formula & system & theory & remark & result \\
\hline
OSG (SiCOH) with one methyl group per Si atom (modeled as Si22C22O33H66) & reaction Si-CH3 + H2S → Si-SH + CH4 of one molecule with one Si-CH3 bond, at one 1.84 Å bond picked as typical, with the attacked Si bonded to O at 1.62, O at 1.63, O at 1.63 and C at 1.84 Å, and the leaving C to 3 H and 1 Si at angles of 111°, 111° and 111° to the bond, before the molecule comes & r²SCAN+rVV10 & the glass is a bond-switching model & net Bader charge of the silicon atom under attack 3.16 e; Bader charge of the leaving carbon -0.74 e \\
amorphous SiOCN with 11% H (modelled as Si40O40N18C10H14) & reaction Si-N + H2S → Si-SH + H-N of one molecule with one Si-N bond, at one 1.74 Å bond picked as typical, with the attacked Si bonded to 2 O and 2 N, and the leaving N to 3 Si at angles of 107° and 124° to the bond, at the transition state & r²SCAN+rVV10 & the glass is a bond-switching model & net Bader charge of the silicon atom under attack 3.05 e; Bader charge of the leaving nitrogen -2.13 e; partial charge (Bader) on the molecule's S -0.53 e; transferred-H Bader charge 0.47 e \\